{"formula": "monoclinic K₂Mo₃O₁₀", "sg": "No. 15", "xc": "r2SCAN", "CBM effective mass [m_e]": 12.00}